Crystal, Theory, Remark, "Standard deviation over sites of the lowest single-hop barrier (charge +1, the proton moves to another O) [eV]"
low-density a-InGaZnO4 (5.24 g/cm³) with interstitial H, HISS, a learned potential made the glass; not checked against measurements, 0.32